First-principles data

r2SCAN meta-GGA predicts that Bi8O13 (P1) has a mass per unit volume of 8.91 g/cm³, an energy relative to the most stable decomposition products of 28 meV per atom and an E_coh per atom of 3.84 eV/atom.